w-aluminum nitride, yttrium-silicon pair (Y_Al–Si_Al), global-minimum configuration found for each charge state / DD-r2SCAN (remark: not checked against measurements) / Ω_rel at q = 0: 10.7 Å3 / strain derivative of the formation energy in charge state 0 under tensile biaxial strain in the (001) plane: -235 meV/% / strain derivative of the defect formation energy for uniaxial stress along [100] (tensile strain positive), charge state 0, minimum over defect orientations: -103 meV/% / strain derivative of the defect formation energy for uniaxial stress along [100] (tensile strain positive), charge state 0, maximum over defect orientations: -53 meV/%
4H-silicon carbide, oxygen-gallium pair (O_i–Ga_Si), global-minimum configuration found for each charge state / DFT (r2SCAN) (remark: not checked against measurements) / relaxation volume in charge state +1 with the Fermi level at the valence band maximum: 14.1 Å3 / V_rel (q = +1, E_F = CBM): 14.5 Å3 / ∂E^f/∂ε_biax, (001) plane, tensile ε > 0, q = +1, E_F = VBM: -322 meV/% / lowest slope of formation energy vs. tensile strain among defect orientations, uniaxial stress along [100], charge +1, Fermi level at the valence band maximum: -144 meV/% / max ∂E_form/∂ε for [100] uniaxial stress, tension positive, maximum taken over orientations, charge state q = +1, ε_F = VBM: -99 meV/%
α-gallium(III) nitride, vacancy-manganese pair (V_Ga–Mn_Ga), global-minimum configuration found for each charge state / hybrid DFT (HSE06) (remark: the spin is unsure; not checked against measurements) / relaxation volume in charge state +1 with the Fermi level at the valence band maximum: 1.5 Å3 / V_rel (q = +1, E_F = CBM): 7.6 Å3 / ∂E^f/∂ε_biax, (001) plane, tensile ε > 0, q = +1, E_F = VBM: -69 meV/% / lowest slope of formation energy vs. tensile strain among defect orientations, uniaxial stress along [100], charge +1, Fermi level at the valence band maximum: -43 meV/% / max ∂E_form/∂ε for [100] uniaxial stress, tension positive, maximum taken over orientations, charge state q = +1, ε_F = VBM: 0 meV/%
corundum (aluminum oxide), chlorine-calcium pair (Cl_O–Ca_Al), global-minimum configuration found for each charge state / DD-r2SCAN (remark: not checked against measurements) / Ω_rel at q = 0: 22.0 Å3 / strain derivative of the formation energy in charge state 0 under tensile biaxial strain in the (001) plane: -710 meV/% / strain derivative of the defect formation energy for uniaxial stress along [100] (tensile strain positive), charge state 0, minimum over defect orientations: -271 meV/% / strain derivative of the defect formation energy for uniaxial stress along [100] (tensile strain positive), charge state 0, maximum over defect orientations: -223 meV/%
zinc-blende gallium(III) arsenide (F-43m), zinc-oxygen pair (Zn_Ga–O_As), global-minimum configuration found for each charge state / DFT (r2SCAN) / Ω_rel at q = 0: -17.0 Å3 / strain derivative of the formation energy in charge state 0 under tensile biaxial strain in the (001) plane: 88 meV/% / strain derivative of the defect formation energy for uniaxial stress along [110] (tensile strain positive), charge state 0, minimum over defect orientations: 15 meV/% / strain derivative of the defect formation energy for uniaxial stress along [110] (tensile strain positive), charge state 0, maximum over defect orientations: 71 meV/%
monoclinic HfO2 (P21/c), Sn on Hf's site next to Ta on Hf's site, in its lowest form at each charge / hybrid DFT (HSE06) (remark: not checked against measurements) / relaxation volume in charge state -1 with the Fermi level at the valence band maximum: 10.4 Å3 / V_rel (q = -1, E_F = CBM): 10.4 Å3 / ∂E^f/∂ε_biax, (001) plane, tensile ε > 0, q = -1, E_F = VBM: -133 meV/% / formation energy strain slope, uniaxial tension ∥ [100], q = -1, E_F − E_VBM = 0: -85 meV/%
alpha-quartz silicon dioxide, zirconium-zirconium pair (Zr_Si–Zr_Si), global-minimum configuration found for each charge state / DD-r2SCAN (remark: the pair may not be bound; not checked against measurements) / Ω_rel at q = 0: 41.5 Å3 / strain derivative of the formation energy in charge state 0 under tensile biaxial strain in the (001) plane: -184 meV/% / strain derivative of the defect formation energy for uniaxial stress along [100] (tensile strain positive), charge state 0, minimum over defect orientations: -121 meV/% / strain derivative of the defect formation energy for uniaxial stress along [100] (tensile strain positive), charge state 0, maximum over defect orientations: -44 meV/%
diamond cubic silicon (Fd-3m), antimony-gold pair (Sb_Si–Au_Si), global-minimum configuration found for each charge state / hybrid DFT (HSE06) (remark: the spin is unsure) / Ω_rel at q = 0: 14.1 Å3 / lower bound over defect orientations of the formation energy change per unit tensile biaxial strain in the (001) plane, defect charge 0: -232 meV/% / largest (most positive or least negative) strain derivative of the formation energy among defect orientations, (001) biaxial tension, q = 0: -47 meV/% / strain derivative of the defect formation energy for uniaxial stress along [110] (tensile strain positive), charge state 0, minimum over defect orientations: -128 meV/% / strain derivative of the defect formation energy for uniaxial stress along [110] (tensile strain positive), charge state 0, maximum over defect orientations: 19 meV/%